* Na2OsSe4 (sodium osmium selenide) (P-62m, #189): SevenNet-l3i5 (machine-learned potential) V/N 23 Å^3/atom